First-principles data

YFe2Zn (space group R3m) by DFT-r2SCAN → calculated band gap 0.00 eV